We ran r2SCAN on BaSrHf2O6 in Pm and found that its volume per atom is 20.6 Å³ per atom.
When InGaS2 in Cm is calculated with PET-OMat-S+D3(BJ) (machine-learned potential) (remark: doubtful: it relaxed to a cell whose proportions differ from the given one's by over 8%), the volume per atom is 21.9 Å³ per atom.
We ran r2SCAN on La6Pt4CuAuIn6 in P-62m and found that its volume per atom is 24.1 Å³ per atom.
We ran PBEsol on AgBC4PN3 in R3m and found that its volume per atom is 20.0 Å³ per atom.